{"compound": "reactant complex of the gas-phase addition MoO2Br2 + SiH3N(CH3)2 → MoO(N(CH3)2)(SiH3O)Br2", "system": "2S+1 = 1", "method": "r2SCAN-D4//ωB97X-D3(BJ)", "remark": "not checked against measurements", "enthalpy at 298 K relative to the separated reactants [kJ/mol]": -49.0}
{"compound": "reactant complex (RC) of the protolysis Hf(NH2)2Cl2(g) + NH3(g) → Hf(NH2)3Cl(g) + HCl(g)", "system": "2S+1 = 1", "method": "ωB97M-V//ωB97X-D3(BJ)", "remark": "not checked against measurements", "enthalpy at 298 K relative to the separated reactants [kJ/mol]": -83.7}
{"compound": "reactant complex of the gas-phase protolysis YCp3 + HCOOH → Y(HCOO)Cp2 + CpH", "system": "2S+1 = 1", "method": "PBE0-D3(BJ)//ωB97X-D3(BJ)", "remark": "not checked against measurements", "enthalpy at 298 K relative to the separated reactants [kJ/mol]": -55.4}
{"compound": "product complex of the gas-phase ligand exchange BHBr2 + BH3 → BH2Br + BH2Br", "system": "2S+1 = 1", "method": "ωB97M-V//ωB97X-D3(BJ)", "remark": "not checked against measurements", "enthalpy at 298 K relative to the separated reactants [kJ/mol]": -101.2}
{"compound": "the product complex of the gas-phase ligand exchange Ir(acac)(cod) + AlCl3 → Ir(cod)Cl + Al(acac)Cl2", "system": "singlet; acac: acetylacetonate, cod: 1,5-cyclooctadiene", "method": "r2SCAN-D4//ωB97X-D3(BJ)", "remark": "not checked against measurements", "enthalpy at 298 K relative to the separated reactants [kJ/mol]": -180.8}
{"compound": "product complex of the gas-phase reaction Hf(MeCp)2(CH3)2 + Si(NH2)4 → Hf(MeCp)(CH3)2(NH2) + Si(NH2)3(cyclo[C(CH3)CHCHCHCH])", "system": "singlet; second reactant: a molecular model of an amino group; surface modeled: silicon nitride", "method": "PBE0-D3(BJ)//ωB97X-D3(BJ)", "remark": "not checked against measurements", "enthalpy at 298 K relative to the separated reactants [kJ/mol]": 79.1}
{"compound": "product-side complex on the gas-phase ligand-exchange pathway from MoF6 + GeH4 to MoHF5 + GeH3F", "system": "2S+1 = 1", "method": "r2SCAN-D4//ωB97X-D3(BJ)", "remark": "not checked against measurements", "enthalpy at 298 K relative to the separated reactants [kJ/mol]": 50.1}
{"compound": "product-side complex on the gas-phase ligand-exchange pathway from SnHCl + AlH3 to SnH2 + AlH2Cl", "system": "2S+1 = 1", "method": "PBE0-D3(BJ)//ωB97X-D3(BJ)", "remark": "not checked against measurements", "enthalpy at 298 K relative to the separated reactants [kJ/mol]": -181.4}
{"compound": "exit-channel complex of the protolysis Mo(CH2CHCH2)4(g) + HI(g) → Mo(CH2CHCH2)3I(g) + CH3CHCH2(g)", "system": "2S+1 = 1", "method": "PBE0-D3(BJ)//ωB97X-D3(BJ)", "remark": "not checked against measurements", "enthalpy at 298 K relative to the separated reactants [kJ/mol]": -98.4}
{"compound": "reactant complex of the gas-phase oxidative addition Ru(acac)2(CO) + CH3OH → RuH(CH3O)(acac)2(CO)", "system": "singlet; acac: acetylacetonate", "method": "PBE0-D3(BJ)//ωB97X-D3(BJ)", "remark": "not checked against measurements", "enthalpy at 298 K relative to the separated reactants [kJ/mol]": -72.1}
{"compound": "product complex of the gas-phase protolysis Ti(N(CH3)2)2Cl2 + HI → Ti(N(CH3)2)Cl2I + HN(CH3)2", "system": "2S+1 = 1", "method": "r2SCAN-D4//ωB97X-D3(BJ)", "remark": "not checked against measurements", "enthalpy at 298 K relative to the separated reactants [kJ/mol]": -107.2}
{"compound": "entrance-channel complex of the gas-phase NiCl2 + SiHCl3 → NiH(SiCl3)Cl2 oxidative addition", "system": "triplet state", "method": "ωB97M-V//ωB97X-D3(BJ)", "remark": "not checked against measurements", "enthalpy at 298 K relative to the separated reactants [kJ/mol]": -32.8}